First-principles data

Q: What does HISS give for a Si vacancy with added 2 H near the interface of SiO2 on Si(001) (model 3) (3.4 Å into the Si from interface 1) (remark: one site in one model; a metastable level in HSE06; includes a wider rearrangement of the stack; the same calculation in HSE06 missed its lab check)?
A: The +2/+1 CTL with respect to the VBM of Si is 0.11 eV and the +1/0 CTL with respect to the VBM of Si is 0.14 eV.

Task: estimate the r2SCAN result for an O vacancy near the interface of HfO2/SiO2 on the (001) surface of Si (amorphous HfO2 side of the first SiO2/HfO2 boundary, interface 2, depth 4.5 Å, site coordinated to 3 Hf) (remark: one site in one model; one charge is only metastable; the glass itself may hold the carrier; a nearby site is lower; a lower state of another sort isn't counted; not converged with the cell's size; a lower structure may be missing; the same calculation in HSE06 missed its lab check).
Answer: +2/+1 CTL with respect to the VBM of Si 1.50 eV